An O atom (bonded to 2 Ga and 1 Zn at 1.84 to 1.96 Å) (the higher in coupling of 2 such) in a-GaZnO (Ga:Zn = 2:1) (defect-free quenched configuration #8) was studied in r2SCAN with semicore states (remark: such values missed their lab check; a learned potential made the glass), where its C_Q(¹⁷O) equals 5.60 MHz.
An O atom (bonded to 1 In, 1 Ga and 1 Zn; 2.48 Å from the defect) at interstitial H (charge -1; as H on metal; nearest metals In at 1.8 Å, In at 2.2 Å, Zn at 2.4 Å, Ga at 3.1 Å and Ga at 3.3 Å) in InGaZnO4 in the amorphous state was studied in HSE06 on r2SCAN geometries (remark: such values missed their lab check; a learned potential made the glass; usually not the lowest form at this charge; includes a lasting rearrangement of the glass), where its C_Q(¹⁷O) equals 5.12 MHz.
Within r2SCAN, an O atom (bonded to 3 In; 3.99 Å from the defect) at an O vacancy (charge +2; the missing O was bonded to 3 In; nearest metals In at 2.0 Å, In at 2.3 Å, Zn at 3.3 Å, In at 3.3 Å and In at 3.6 Å) in amorphous In-Zn oxide (In:Zn = 2:1) (remark: such values missed their lab check; a learned potential made the glass; the structure isn't a minimum in HSE06; includes a lasting rearrangement of the glass) is found to have a C_Q(¹⁷O) of 4.95 MHz and an asymmetry ηQ of the quadrupole coupling tensor of 0.39.
An O atom (bonded to 3 In and 1 Ga at 1.85 to 2.38 Å) in amorphous In-Ga-Zn oxide (In:Ga:Zn = 10:1:1) (defect-free, quenched sample 5) was studied in r2SCAN with semicore states (remark: such values missed their lab check; a learned potential made the glass), where its C_Q(¹⁷O) equals -3.80 MHz.
Within r2SCAN, an O atom (bonded to 1 In and 2 Ga; 3.04 Å from the defect) at interstitial H (charge -1; as H on metal; nearest metals Ga at 1.7 Å, In at 2.1 Å, Zn at 3.5 Å, Ga at 3.6 Å and Ga at 3.8 Å) in amorphous In-Ga-Zn oxide (In:Ga:Zn = 1:2:1) (remark: such values missed their lab check; a learned potential made the glass; usually not the lowest form at this charge; includes a lasting rearrangement of the glass) is found to have a C_Q(¹⁷O) of -3.64 MHz and an asymmetry ηQ of the quadrupole coupling tensor of 0.58.
Within HSE06 on r2SCAN geometries, an O atom (bonded to 1 In and 2 Ga; 3.22 Å from the defect) at interstitial H (charge -1; as a hydroxyl; nearest metals Ga at 2.5 Å, Ga at 2.5 Å, Ga at 2.6 Å, Ga at 2.6 Å and Ga at 2.9 Å) in a-InGaO (In:Ga = 1:5) (remark: such values missed their lab check; a learned potential made the glass; metals trap two of the electrons, and in HSE06 such forms are almost never as stable as charge +1; includes a lasting rearrangement of the glass) is found to have a C_Q(¹⁷O) of 4.97 MHz.
Within LAK on r2SCAN geometries, an O atom (bonded to 3 Ga at 1.84 to 1.98 Å) in amorphous Ga2O3 (defect-free, quenched sample 6) (remark: such values missed their lab check; a learned potential made the glass) is found to have a C_Q(¹⁷O) of 6.01 MHz.
An O atom (bonded to 1 In, 1 Ga and 1 Zn; 2.70 Å from the defect) at an O vacancy holding one H (charge +1; as H on metal; the missing O was bonded to 2 In, 1 Ga and 1 Zn; nearest metals In at 2.0 Å, Zn at 2.1 Å, In at 2.4 Å, Ga at 3.0 Å and Ga at 3.3 Å) in amorphous mixed oxide of indium, gallium and zinc in the atomic proportions 1:3:2 was studied in HSE06 on r2SCAN geometries (remark: such values missed their lab check; a learned potential made the glass), where its C_Q(¹⁷O) equals 4.85 MHz.
An O atom (bonded to 2 Ga and 1 Zn; 1.81 Å from the defect) at interstitial H (charge -1; as a hydroxyl; nearest metals Ga at 2.3 Å, Zn at 2.4 Å, Ga at 2.6 Å, Ga at 3.1 Å and Zn at 3.2 Å) in a-GaZnO (Ga:Zn = 5:1) was studied in r2SCAN (remark: such values missed their lab check; a learned potential made the glass; metals trap two of the electrons), where its C_Q(¹⁷O) equals 3.89 MHz and its asymmetry ηQ of the quadrupole coupling tensor equals 0.59.
An O atom (bonded to 1 In and 2 Ga at 1.83 to 2.09 Å) (the higher in coupling of 2 such) in a-InGaO (In:Ga = 1:2) (defect-free quenched configuration #5) was studied in LAK on r2SCAN geometries (remark: such values missed their lab check; a learned potential made the glass), where its C_Q(¹⁷O) equals 4.89 MHz.
An O atom (bonded to 4 In; to 3 In without the defect; 2.77 Å from the defect) at an O vacancy holding one H (charge -1; as H on metal; the missing O was bonded to 4 In; nearest metals In at 1.9 Å, In at 1.9 Å, In at 2.2 Å, In at 2.7 Å and In at 3.9 Å) in amorphous mixed oxide of indium, gallium and zinc in the atomic proportions 4:1:1 was studied in r2SCAN (remark: such values missed their lab check; a learned potential made the glass; it may ionize in a larger cell; metals trap two of the electrons, and in HSE06 such forms are almost never as stable as charge +1), where its C_Q(¹⁷O) equals 2.95 MHz and its asymmetry ηQ of the quadrupole coupling tensor equals 0.72.
Within LAK on r2SCAN geometries, an O atom (bonded to 2 In, 1 Ga and 1 Zn; 3.83 Å from the defect) at an O vacancy (charge +2; the missing O was bonded to 1 In, 1 Ga and 2 Zn; nearest metals Ga at 2.3 Å, Zn at 2.3 Å, Zn at 2.5 Å, In at 2.6 Å and Zn at 3.1 Å) in amorphous mixed oxide of indium, gallium and zinc in the atomic proportions 3:2:1 (remark: such values missed their lab check; a learned potential made the glass) is found to have a C_Q(¹⁷O) of 1.99 MHz.